First-principles data

Rh4YGe2 [Pnma] | r2SCAN | compression modulus: 184 GPa
CuGdLiTe4 [P4/nmm] | r²SCAN+rVV10 | compression modulus: 37 GPa
RhRu [Pmma] | r2SCAN | compression modulus: 312 GPa
GaInO3 [R-3] | r2SCAN | compression modulus: 202 GPa
1T-HfS2 [P-3m1] | r²SCAN+D4 | compression modulus: 34 GPa; vs experiment: bulk modulus = 31.9 GPa
YCoC6N6 [P6_3/mmc] | LDA | compression modulus: 63 GPa
InZnPSe [R3m] | r²SCAN+rVV10 | compression modulus: 68 GPa
Al2BeO4 [Pnma] | r²SCAN+U | compression modulus: 236 GPa; vs experiment: bulk modulus = 240 GPa (chrysoberyl, single crystal, 298 K, adiabatic)